Calculated properties

When an In atom (bonded to 5 O; 3.51 Å from the defect) at interstitial H (charge -1; as a hydroxyl; nearest metals Ga at 2.3 Å, Ga at 2.6 Å, In at 2.6 Å, In at 2.9 Å and Ga at 3.1 Å) in a-In-Ga-O (cation ratio In:Ga = 1:1) is calculated with DFT-r2SCAN (remark: not checked against measurements; a learned potential made the glass; metals trap two of the electrons, and in HSE06 such forms are almost never as stable as charge +1; includes a lasting rearrangement of the glass; without the cell's charged background, about 0.2 eV higher per unit of positive charge; with the core hole its sign may differ), the initial-state In 1s binding-energy shift (relative to its element's mean in the defect-free film) is 0.12 eV and the initial-state In 1s binding-energy shift (relative to the same atom without the defect) is 0.07 eV.

We ran DFT-r2SCAN on an In atom (bonded to 6 O; 3.60 Å from the defect) at an O vacancy (charge 0; the missing O was bonded to 2 Ga and 1 Zn; nearest metals Ga at 1.5 Å, Ga at 1.7 Å, Zn at 2.1 Å, Ga at 3.2 Å and In at 3.5 Å) in amorphous oxide with a metal composition of In:Ga:Zn = 10:1:1 (remark: not checked against measurements; a learned potential made the glass; it may ionize in a larger cell; with the core hole its sign may differ) and found that its initial-state In 1s binding-energy shift (relative to its element's mean in the defect-free film) is -0.03 eV and its initial-state In 1s binding-energy shift (relative to the same atom without the defect) is 0.21 eV.

When an In atom (bonded to 6 O; 2.67 Å from the defect) at an O vacancy holding two H (charge +2; as one H on metal and a hydroxyl; the missing O was bonded to 1 In, 2 Ga and 1 Zn; nearest metals Ga at 1.8 Å, Ga at 2.3 Å, In at 2.4 Å, Zn at 2.8 Å and Ga at 3.4 Å) in amorphous oxide with a metal composition of In:Ga:Zn = 2:3:1 is calculated with DFT-r2SCAN (remark: not checked against measurements; a learned potential made the glass; without the cell's charged background, about 0.2 eV higher per unit of positive charge; with the core hole its sign may differ), the initial-state In 1s binding-energy shift (relative to its element's mean in the defect-free film) is 0.24 eV and the initial-state In 1s binding-energy shift (relative to the same atom without the defect) is 0.40 eV.

When an In atom (bonded to 6 O; 3.02 Å from the defect) at interstitial H (charge -1; as a hydroxyl; nearest metals Ga at 2.3 Å, In at 2.5 Å, Ga at 2.5 Å, In at 2.6 Å and In at 2.9 Å) in amorphous oxide with a metal composition of In:Ga:Zn = 3:2:1 is calculated with DFT-r2SCAN (remark: not checked against measurements; a learned potential made the glass; metals trap two of the electrons, and in HSE06 such forms are almost never as stable as charge +1; includes a lasting rearrangement of the glass; without the cell's charged background, about 0.2 eV higher per unit of positive charge; with the core hole its sign may differ), the initial-state In 1s binding-energy shift (relative to its element's mean in the defect-free film) is -0.09 eV and the initial-state In 1s binding-energy shift (relative to the same atom without the defect) is 0.16 eV.

We ran DFT-r2SCAN on an In atom (with a share of the trapped electrons; neighbours O at 2.11, 2.17 and 2.18 Å; nearest metal In at 2.99 Å; 1.66 Å from the defect) at an O vacancy (charge 0; the missing O was bonded to 4 In; nearest metals In at 1.7 Å, In at 2.4 Å, In at 2.5 Å, In at 2.8 Å and Zn at 3.7 Å) in a-In-Zn-O (cation ratio In:Zn = 2:1) (remark: not checked against measurements; a learned potential made the glass; includes a lasting rearrangement of the glass; with the core hole its sign may differ) and found that its initial-state In 1s binding-energy shift (relative to its element's mean in the defect-free film) is 0.46 eV and its initial-state In 1s binding-energy shift (relative to the same atom without the defect) is 0.70 eV.

We ran DFT-r2SCAN on an In atom (bonded to 6 O; 4.00 Å from the defect) at an O vacancy holding one H (charge -1; as H on metal; the missing O was bonded to 1 In and 2 Ga; nearest metals Ga at 1.7 Å, Ga at 1.9 Å, In at 2.2 Å, In at 3.2 Å and Ga at 3.5 Å) in a-In-Ga-O (cation ratio In:Ga = 1:2) (remark: not checked against measurements; a learned potential made the glass; the structure isn't a minimum in HSE06; metals trap two of the electrons, and in HSE06 such forms are almost never as stable as charge +1; without the cell's charged background, about 0.2 eV higher per unit of positive charge; with the core hole its sign may differ) and found that its initial-state In 1s binding-energy shift (relative to its element's mean in the defect-free film) is -0.33 eV and its initial-state In 1s binding-energy shift (relative to the same atom without the defect) is 0.23 eV.

We ran DFT-r2SCAN on an In atom (with a share of the trapped electrons; neighbours O at 2.14, 2.15, 2.18 and 2.32 Å; nearest metal Ga at 2.59 Å; 2.27 Å from the defect) at an O vacancy holding one H (charge -1; as H on metal; the missing O was bonded to 2 In, 1 Ga and 1 Zn; nearest metals Zn at 2.0 Å, Ga at 2.1 Å, In at 2.3 Å, In at 2.5 Å and In at 3.2 Å) in amorphous oxide with a metal composition of In:Ga:Zn = 3:1:1 (remark: not checked against measurements; a learned potential made the glass; it may ionize in a larger cell; metals trap two of the electrons, and in HSE06 such forms are almost never as stable as charge +1; without the cell's charged background, about 0.2 eV higher per unit of positive charge; with the core hole its sign may differ) and found that its initial-state In 1s binding-energy shift (relative to its element's mean in the defect-free film) is -0.07 eV and its initial-state In 1s binding-energy shift (relative to the same atom without the defect) is 0.23 eV.

We ran DFT-r2SCAN on an In atom (bonded to 5 O; to 6 O without the defect; 2.56 Å from the defect) at an O vacancy (charge +2; the missing O was bonded to 2 In and 2 Zn; nearest metals In at 2.3 Å, In at 2.6 Å, Zn at 2.7 Å, Zn at 3.0 Å and Zn at 3.1 Å) in amorphous In-Ga-Zn oxide (In:Ga:Zn = 2:1:3) (remark: not checked against measurements; a learned potential made the glass; without the cell's charged background, about 0.2 eV higher per unit of positive charge; with the core hole its sign may differ) and found that its initial-state In 1s binding-energy shift (relative to its element's mean in the defect-free film) is 0.13 eV and its initial-state In 1s binding-energy shift (relative to the same atom without the defect) is 0.50 eV.